Simulation summary

formula, symmetry, method, formation energy [eV per atom]
LaLu3O4F4, Imm2, SevenNet-0 (machine-learned potential), -3.6
W2Re2S7Se, P3m1, r²SCAN+D3(BJ), -0.7